Computed values

* wurtzite AlN in P6<sub>3</sub>mc, iron-on-aluminum substitution, defect charge +2, spin magnetic moment 3 μ<sub>B</sub>: DFT-r2SCAN (remark: rough, as its electronic state depends on the k-points) off-centre shift of iron relative to the lattice site 0.05 Å